Calculated properties

## Mg3Zn4Se7 (R3m, rhombohedral), arsenic dopant on a selenium site (site 7 of 7), on 1 of 21 sublattice sites
r2SCAN+D4 results
total spin moment ms of the cell: 1 μ_B
maximum atom-resolved spin moment: 0.419 μ_B

## hexagonal magnesium boron nitride, ruthenium dopant on a magnesium site (4-fold site), on 1 of 18 sublattice sites
PBEsol results
total spin moment ms of the cell: 4 μ_B
maximum atom-resolved spin moment: 2.081 μ_B

## rhombohedral ScCuO2, chromium dopant on a scandium site, on 1 of 7 sublattice sites
PBEsol+U results
total spin moment ms of the cell: 3 μ_B
maximum atom-resolved spin moment: 2.628 μ_B

## CoNi3B2 (Fmm2), Fe substituting for Co, 25% Fe
PBEsol results
remark: doubtful: two programs disagree under PBEsol
total spin moment ms of the cell: 3.518 μ_B